- monoclinic KNa2Li2Bi4 intermetallic [Cm, No. 8]: r²SCAN+rVV10 total magnetic moment per atom 0.00 μ_B/atom
- (NO2F)(ClF5) [Cm]: r²SCAN+rVV10 total magnetic moment per atom 0.00 μ_B/atom
- hexagonal RbSrAu4 intermetallic [P6/mmm, No. 191]: DFT-r2SCAN total magnetic moment per atom 0.00 μ_B/atom
- orthorhombic GaSeBr [Pnnm, No. 58]: HSE06+D3 total magnetic moment per atom 0.00 μ_B/atom
- Rb2SnI2Br4 [I4/m]: r²SCAN+rVV10 total magnetic moment per atom 0.00 μ_B/atom
- tetragonal Li11O4(PO4) [P-42m, No. 111]: DFT-r2SCAN total magnetic moment per atom 0.00 μ_B/atom
- monoclinic Ba(IO3)(NO3) [Cm, No. 8]: r²SCAN+rVV10 total magnetic moment per atom 0.00 μ_B/atom
- trigonal tantalum monohydride [P3121, No. 152]: DFT-r2SCAN total magnetic moment per atom 0.00 μ_B/atom